First-principles data

1. Rh-Pt compound Rh2Pt (space group P-3m1, #164): r2SCAN N(E) within ~0.4 eV of EF 1.475 states/eV per atom
2. Zr-Nb-Ga compound Zr4NbGa3 (space group I4/mcm, #140): PBEsol N(E) within ~0.4 eV of EF 0.951 states/eV per atom